Computed values

DFT-r2SCAN predicts that Sn impurity at the hcp Ru (10-13)[1-210] symmetric tilt GB (dopant on Ru site, 4.5 dopant atoms/nm²) has a d_min(Sn-Sn) of 2.70 Å, a shortest Sn–Ru interatomic distance of 2.80 Å, a Bader charge of the Sn solute of 0.45 e and a grain boundary expansion relative to the clean boundary, measured along the boundary normal of 0.16 Å.